Task: estimate the r2SCAN, from the optical spectrum result for Li2Ti3O6 in Fddd, #70.
Answer: Drude plasma energy ħω_p 2.83 eV

Q: What does r2SCAN, from the optical spectrum give for Sn2PSe in R-3m, #166?
A: The Drude plasma energy ħω_p is 5.93 eV.

Task: estimate the r2SCAN, from the optical spectrum result for CaLu3CO3 in Pmmm, #47.
Answer: Drude plasma energy ħω_p 4.29 eV

Q: What does r2SCAN, from the optical spectrum give for Cu4MgNiGa2S8 in I-4m2 (wavelength: 555, thickness: 200)?
A: The Drude plasma energy ħω_p is 1.45 eV.